Computed values

unsupported 5-cation-layer ZrO2 (211) slab cleaved from the antipolar Pbca phase, indexed on a 10.1 × 5.3 × 5.1 Å cell, with 4 × (O replaced by NH) on each face per 91 Å² cell; r2SCAN+rVV10 (remark: the same calculation in HSE06 missed its lab check; sensitive to the arrangement of H; the k-mesh can miss a band edge); ionisation energy (from the bulk band edge, mean of both faces): 6.55 eV